1. PtAu₅ [C2/m]: r2SCAN resistivity times mean free path along worst axis 11.0 ×10⁻¹⁶ Ω m²
2. Tl₂VBrCl₅ [Imm2]: HSE06 calculated least direct gap 2.04 eV, calculated band gap with spin-orbit coupling 1.70 eV
3. La₂Pd₃ZnGa₄ [P-4m2]: r2SCAN field gradient Vzz (La) 6.03 ×10²¹ V/m², field gradient's asymmetry (La) 0.04, quadrupole coupling size (La) 30.0 MHz, highest NQR line (La) 6.44 MHz, field gradient Vzz (Zn) -1.49 ×10²¹ V/m², field gradient's asymmetry (Zn) 0.00
4. ordered Sc₂Te₂.₅S₀.₅ [C2/m]: r²SCAN+rVV10 absorption of a small sphere in water (400 to 700 nm) 15 μm²/μm³, absorption of a small sphere in water (700 to 1350 nm) 2.7 μm²/μm³